Calculated properties

Q: What does r2SCAN with HSE06 band edges give for As on O's site in cubic Sc2O3 [Ia-3] (remark: a further charge may be stable; this method missed its lab check)?
A: The most positive stable charge state is 5 e and the minimum stable charge q_min is -1 e.

Q: What does DD-RSH-CAM give for Sb on Se's site in zinc-blende ZnSe [F-43m] (remark: a charge may not be stable; this method missed its lab check)?
A: The most positive stable charge state is 3 e and the minimum stable charge q_min is -1 e.

Q: What does DD-RSH-CAM give for Li in an interstitial position (Liᵢ) in zinc blende BP (remark: a lower state may be missing; this method missed its lab check)?
A: The most positive stable charge state is 1 e and the minimum stable charge q_min is 0.00 e.

Q: What does r2SCAN with HSE06 band edges give for Rh on Si's site in zinc-blende GeSi [F-43m]?
A: The most positive stable charge state is 1 e and the minimum stable charge q_min is -1 e.